compound  space group  system  theory  remark  result
orthorhombic NaK2H2F  #63  -  AM05  doubtful: it includes the strain energy of another functional's geometry  E_form -1.0 eV/atom
rhombohedral Ge4CuSSe4  #160  -  HSE06  -  E_form -0.2 eV/atom
rhombohedral Ba2AsI  #166  -  PBEsol  -  C33 37.39 GPa; C44 17.41 GPa; νH 0.270; polycrystalline longitudinal sound velocity 3.064 km s⁻¹; transverse elastic wave velocity in the polycrystal 1.721 km s⁻¹; θD^el 166.6 K
hexagonal RbBrF2  #194  under biaxial strain of -1% in the (0001) plane  r2SCAN  -  atomic volume 27 A^3/atom